DFT-HSE06 gives BaPb2I6 (R-3, no. 148) a calculated least direct gap of 3.74 eV.